Simulation summary

gas-phase reaction e + SiHFI₂ → SiHFI + I⁺ + 2e
functional: ωB97M-V//ωB97X-D3(BJ)
remark: not checked against measurements
thermodynamic threshold energy at 0 K: 13.46 eV

cation-codoped polar orthorhombic Hf₀.₅Zr₀.₅O₂ containing La (12.5% of cation sites) and Nb (12.5% of cation sites), zero stress, single Hf₁₂Zr₁₂La₄Nb₄O₆₄ SQS cell, homogeneous polarization switching with polar and spacer layers interchanged
functional: DFT-LDA
remark: not checked against measurements
ferroelectric switching barrier: 18.8 meV per formula unit
energy difference between the reversed and initial states at fixed dopant positions: -12.8 meV per formula unit
spontaneous polarization P_s (half the switched charge along c): 52.8 μC cm⁻²

a-SiO₂ with 4.1 OH/nm², etch step (*O)2SiF2 + HF(g) → (*O)SiF3 + *OH (HF breaking the Si-O back bond, with a neighbouring group of the surface as the proton's relay; once the site has reacted with 1 HF), initial bond lengths at one Si site: Si–F 1.57 and 1.58 Å, Si–O 1.59 and 1.61 Å, cell area 1.45 nm²
functional: transition-state theory on rev-vdW-DF2//r²SCAN+rVV10
remark: r2SCAN+rVV10 missed its lab check on barriers; a lower path may exist; one patch of a glass that a learned potential made; one site of one small amorphous model; the surface is metastable, as it has a lower form
log10 of the pseudo-first-order rate constant in s⁻¹ per free site, from the gas at 1 Torr and 25 °C: -19.7
log10 of the pseudo-first-order rate constant in s⁻¹ per free site, from the gas at 1 Torr and 250 °C: -10.1
log10 of the pseudo-first-order rate constant in s⁻¹ per free site, from the gas at 1 Torr and 600 °C: -4.9
log10 of the kinetic constant in s⁻¹ for the adsorbed molecule passing over the barrier at 25 °C: -19.1
log10 of the kinetic constant in s⁻¹ for the adsorbed molecule passing over the barrier at 250 °C: -5.4
log10 of the kinetic constant in s⁻¹ for the adsorbed molecule passing over the barrier at 600 °C: 1.8

gas-phase reaction Hf(SiH3)(OMe)3 → Hf(SiH3)(OMe)2 + OMe
functional: ωB97M-V//PBE0-D3(BJ)
remark: not checked against measurements
bond-breaking enthalpy at 298 K: 516.6 kJ mol⁻¹
ΔG_rxn at 298 K and 1 bar: 463 kJ mol⁻¹
ΔG_rxn at 500 K and 1 bar: 423 kJ mol⁻¹
ΔG_rxn at 700 K and 1 bar: 384 kJ mol⁻¹

rutile cell of 8 TiO₂ formula units in which 2 Sc and 1 W occupy Ti sites, minimum-energy arrangement among those tried, cell and ions relaxed to zero stress, Imm2, a ≤ b along the undistorted rutile axes, single-domain state, fixed cell, 0 K
functional: DFT (PBEsol)
remark: the same calculation in r2SCAN+rVV10 missed its lab check; the cell is polar, so this may be a frozen ferroelectric's response; undoped rutile TiO2 comes out much too soft
lowest principal static k-value: 29.1
middle principal value of the diagonalised static permittivity tensor: 99.9
largest principal static dielectric constant: 129

the gas-phase abstraction SiH4 + H → SiH3 + H2
functional: ωB97M-V//ωB97X-D3(BJ)
ΔH_rxn at 298 K: -44.1 kJ mol⁻¹
reaction free energy ΔG at 100 °C and 1 bar: -54.7 kJ mol⁻¹
reaction free energy ΔG at 200 °C and 1 bar: -57.7 kJ mol⁻¹
reaction free energy ΔG at 300 °C and 1 bar: -60.7 kJ mol⁻¹
reaction free energy ΔG at 400 °C and 1 bar: -63.6 kJ mol⁻¹

Ga,Sc-codoped m-ZrO₂ (P21/c), 3.12% Ga and 3.12% Sc per cation site, compensating V_O on 1.56% of O sites, zero pressure, one Zr₃₀GaScO₆₃ SQS
functional: HSE06 on r²SCAN+rVV10 geometries
remark: not checked against measurements
energy above the polar orthorhombic phase (Pca2_1): -58.5 meV per formula unit

the reaction [CH3][N]1[Si]2[N]([CH3])[C]12[CH3]* → cyclo[C(CH3)(NCH3)N(CH3)Si]* on Ru(10-11)
functional: harmonic transition-state theory on RPBE//rev-vdW-DF2
remark: a pose with a barely broken bond is lower; further bonds break past the saddle
300 °C reverse rate constant, log10(k/s⁻¹): 8.2

perovskite SrTiO₃ with 5 Ti replaced by Sn in a supercell of 8 formula units, one special quasirandom structure, stress-free geometry, space group P1, pseudocubic a ≤ b ≤ c, mechanically clamped single domain at 0 K
functional: r²SCAN+rVV10 with PBEsol's Born charges and ε∞
remark: this method missed its lab check; the cell is polar, so this may be a frozen ferroelectric's response; its symmetry isn't settled; omits the quantum motion that keeps real SrTiO3 non-polar
isotropic average of the static dielectric tensor: 32.7
static relative permittivity along the a axis: 35.2
static κ along the b axis: 36.1
c-axis static κ: 26.7

amorphous phase of In-Ga-Zn-O with 1:3:6 cation stoichiometry, interstitial H (charge 0; as H on metal; nearest metals Zn at 1.7 Å, In at 2.3 Å, Zn at 2.5 Å, Ga at 2.6 Å and Ga at 3.2 Å)
functional: r2SCAN meta-GGA
remark: not checked against measurements; a learned potential made the glass; the structure isn't a minimum in HSE06; this form is never the stable one in HSE06
second-moment width √M_2 of the full In, Ga and H ESR hyperfine envelope: 23.4 mT
residual In, Ga and H hyperfine-induced ESR width without the dominant nucleus (SD of the full spectrum about its centre): 14.5 mT
spin participation ratio (as a fraction of a cell of about 150 atoms): 0.038

the aqueous equilibrium [Ti(C2H4NO2)(OH)3(H2O)] + C2H5NO2 ⇌ [Ti(C2H4NO2)2(OH)2] + 2 H2O, ligand, in any protonation state: glycinate
functional: PBE0-D3(BJ)/SMD//B3LYP-D4 with no outer waters
remark: not checked against measurements, and ωB97M-V/SMD's mean absolute error on binding constants is 8.1 log units
logarithmic equilibrium constant log K at 25 °C: 4.1

Si, Br_Si, at the chemical-potential limit giving the lowest formation energy, Δμ(Br) = -1.15 eV, Δμ(Si) = 0 eV (elemental references)
functional: r²SCAN with HSE06 band edges
remark: the defect may not keep this charge in a larger cell; not checked against measurements
energy of formation for net charge +3 with the electron chemical potential at the VBM: 3.66 eV

InGaZnO₄ in the amorphous state, O atom (bonded to 1 In and 2 Ga; 3.04 Å from the defect) at interstitial H (charge -1; as H on metal; nearest metals Ga at 1.9 Å, In at 1.9 Å, Ga at 3.2 Å, Ga at 3.2 Å and Ga at 3.4 Å)
functional: r2SCAN meta-GGA
remark: not checked against measurements; a learned potential made the glass; usually not the lowest form at this charge; includes a lasting rearrangement of the glass; without the cell's charged background, about 0.2 eV higher per unit of positive charge; with the core hole its sign may differ
O 1s binding energy shift without final-state effects, relative to the O average in the defect-free film: 0.16 eV
defect-induced initial-state shift in the O 1s binding energy of the same atom: -0.04 eV

sapphire (Al₂O₃), Zn_Al, at the chemical-potential limit giving the lowest formation energy, Δμ(Zn) = -2.65 eV, Δμ(Al) = -6.62 eV (elemental references)
functional: r²SCAN with HSE06 band edges + a polaron self-interaction correction
remark: not checked against measurements
energy of formation for net charge 0 with the electron chemical potential at the VBM: 2.15 eV

Ni3Sn in P63/mmc
functional: r²SCAN + Boltzmann transport
remark: this method missed its lab check
a-axis phonon-limited resistivity at 373 K: 21.7 μΩ·cm
ρ_ph along the c axis at 373 K: 8.79 μΩ·cm
orientationally averaged phonon-limited resistivity at 373 K: 14.6 μΩ·cm

gas-phase formation of Ti(OOH)Cl₃ and HCl from TiCl₄ and H₂O₂ by protonolysis
functional: transition-state theory with Eckart tunneling on ωB97M-V//ωB97X-D3(BJ)
remark: this method missed its lab check on rates
base-10 logarithm of the limiting high-pressure rate constant k_∞ in cm³ molecule⁻¹ s⁻¹ at 100 °C: -18.3
base-10 logarithm of the limiting high-pressure rate constant k_∞ in cm³ molecule⁻¹ s⁻¹ at 200 °C: -17.4
base-10 logarithm of the limiting high-pressure rate constant k_∞ in cm³ molecule⁻¹ s⁻¹ at 300 °C: -16.8
base-10 logarithm of the limiting high-pressure rate constant k_∞ in cm³ molecule⁻¹ s⁻¹ at 400 °C: -16.3

(111)-oriented bixbyite Y₂O₃ with a clean surface, reaction Y* + 3 Hhfac(g) → Y vacancy holding 3 H + Y(hfac)3(g) at a top Y atom (originally bonded to 5 O), 1.94 nm^2 surface supercell
functional: RPBE//r²SCAN+rVV10
remark: r2SCAN+rVV10 missed its lab check on which materials etch
overall reaction energy per atom removed: -1.95 eV

amorphous Ga-Zn oxide (Ga:Zn = 1:5), Zn atom (with a share of the trapped electrons; neighbours O at 1.95 and 2.11 Å; H at 2.01 Å; nearest metal Ga at 2.39 Å; 1.44 Å from the defect) at an O vacancy holding one H (charge -1; as H on metal; the missing O was bonded to 1 Ga and 3 Zn; nearest metals Zn at 1.4 Å, Zn at 1.9 Å, Zn at 2.0 Å, Ga at 2.3 Å and Zn at 3.3 Å)
functional: LAK ΔSCF on r²SCAN geometries
remark: not checked against measurements; a learned potential made the glass; it may ionize in a larger cell; metals trap two of the electrons, and in HSE06 such forms are almost never as stable as charge +1; without the cell's charged background, about 0.2 eV higher per unit of positive charge
Zn 2p XPS binding energy shift vs. the mean over Zn atoms in the defect-free film: 0.15 eV

SiO₂ on polar 4H-SiC surfaces, C atom (bonded to 4 Si at 1.86 to 1.90 Å; 3.1 Å from the defect's centre; 6.4 Å into the 4H-SiC from the interface at the Si face (0001) of 4H-SiC) at Si on C's site (charge 0; 6.4 Å into the 4H-SiC from the interface at the Si face (0001) of 4H-SiC) in a stack
functional: HSE06 ΔSCF
remark: atoms' shifts narrowly missed their lab check; one small model of the interface
XPS binding-energy shift of C 1s from the same atom's defect-free value: -0.05 eV

Ru(0001)/double-layer graphene coincidence interface containing Mo, substituting on the most compressed Ru site, one solute atom per 0.82 nm², matched at 13:16 surface cells, rotated by 13.9°, graphene strained by -1% and -1%
functional: r²SCAN+rVV10
remark: not checked against measurements; an idealized interface, with no sites tried inside the graphene
segregation energy relative to a substitutional site in bulk Ru (negative = favorable segregation): -0.15 eV

initially bare GaN(10-10), after adsorbing 3.0 HF per nm², removal of one surface atom as GaF3(g), 0.99 nm² cell
functional: RPBE//r²SCAN+rVV10
remark: not checked against measurements; an upper bound
lowest removal energy found among the sites, with any ligands supplied by the surface: 5.25 eV

anatase TiO₂ co-doped with 4 Al and 4 Ta on Ti sites per 8 formula units, lowest in energy of the arrangements tried, relaxed to σ_ij = 0, P2/c space group, indexed on the ideal anatase cell with a ≤ b
functional: PBEsol on r²SCAN+rVV10 geometries
remark: not checked against measurements
average Born effective charge of O along the a axis: -2.30 e
mean O BEC along b: -2.30 e
mean Z*_cc(O): -2.28 e

fluorinated monoclinic HfO₂(-111) with a surface F density of 18.3 × 10¹⁴ cm⁻², Cl atom (bonded to Hf, and to Hf of the surface) of intact adsorbed HfCl4, surface coverage 0.76 nm⁻²
functional: r²SCAN on r²SCAN+rVV10 geometries
remark: the surface is metastable, as it has a lower form; partly dissociated, with a bond stretched by over 18%; a bond of the surface opens
ground-state q_Bader(Cl): -0.63 e
Bader charge of Cl with the core hole (hole charge included): 0.07 e
Bader electrons gained by the adsorbate upon core-hole creation (overestimates the charge transfer): 0.21

gas-phase dissociative electron attachment e⁻ + WO2(NMe2)2 → WO2(NMe2) + NMe2⁻
functional: r²SCAN-D4//ωB97X-D3(BJ)
remark: not checked against measurements
thermodynamic threshold energy at 0 K: 3.31 eV

AlN (wurtzite), Sr content 25% and Ti content 25% of cation sites, stress-free, Al₂₄Sr₁₂Ti₁₂N₄₈ SQS supercell, one configuration, monodomain
functional: r2SCAN meta-GGA
remark: not checked against measurements
e33: 1.40 C/m²
e31: -0.28 C/m²
e15: -0.26 C/m²
thin-film piezoelectric stress constant e31,f (clamped): -0.97 C/m²

Sn₂PdCa in Cmcm, No. 63, r2SCAN-relaxed structure, a < c < b
functional: HSE06 + Boltzmann transport with a constant mean free path
remark: the same calculation in r2SCAN missed its lab check
apparent Hall density at T = 295 K based on the magnitude of the average R_H: 4.30 ×10²² cm⁻³
Hall mobility μ_H at 295 K per nanometer of mean free path: 0.819 cm2/V·s

Cl atom loss from gaseous NiCl₂(OH₂) to form NiCl(OH₂)
functional: CCSD(T)//ωB97X-D3(BJ)
remark: not checked against measurements
BDE at 0 K: 3.25 eV

3C-SiC, Nb_C, off-centre Nb configuration, q = +1, n_def = 1 × 10^20 cm^-3, phonon–electron scattering omitted
functional: r²SCAN + T-matrix and Boltzmann transport
remark: this method missed its lab check on dopants that give free carriers; the defect's scattering is probably a little low
average phonon-defect scattering rate at 2 THz: 1.3 ns⁻¹
average phonon-defect scattering rate at 3 THz: 17 ns⁻¹
average phonon-defect scattering rate at 4 THz: 490 ns⁻¹
average phonon-defect scattering rate at 6 THz: 160 ns⁻¹
average phonon-defect scattering rate at 8 THz: 210 ns⁻¹
average phonon-defect scattering rate at 12 THz: 160 ns⁻¹

tetragonal (P42/nmc) phase of HfO₂ doped with Ba on 9.38% of cation sites, with 4.69% of the O sites vacant for charge compensation, zero pressure, one Hf₂₉Ba₃O₆₁ SQS
functional: DFT-LDA
remark: not checked against measurements; the tetragonal cell is distorted, and is tetragonal only on average
tr(ε_∞)/3: 5.06

Sb 3-mer on monolayer hexagonal BN, lowest-energy structure found, unreacted with the surface
functional: rev-vdW-DF2
remark: the same calculation in r2SCAN+rVV10 missed its lab check
E_b = [n E_adatom/slab − E_cluster/slab − (n − 1) E_slab]/n: 1.87 eV
adatom detachment energy (one atom, final state an isolated adatom): 2.33 eV
energy released per atom on forming the adsorbed cluster from free gas-phase atoms (positive if exothermic): 2.04 eV

gaseous tetrakis(tert-butoxo)hafnium (Hf(OtBu)4), O atom (bonded to C and Hf; one of 4 alike), in the isolated-molecule limit
functional: HSE06 ΔSCF on r²SCAN+rVV10 geometries
remark: its lab check passed, but lacked some of these elements
O 1s BE (vs. E_vac, one-point calibration to experiment): 536.20 eV
ΔBE(O 1s) vs. gas-phase H₂O (reference O bonded to 2 H): -3.70 eV

V_O in a-Ga-Zn-O (Ga:Zn = 2:1), E_F at CBM, ½O₂ as reference state, 168-atom structure no. 8
functional: DD-PBE0
remark: a learned potential made the glass; not checked against measurements; corrected for the glass's own relaxation
E_f + E_m (lowest formation energy, long-range migration barrier), q = +2: 6.34 eV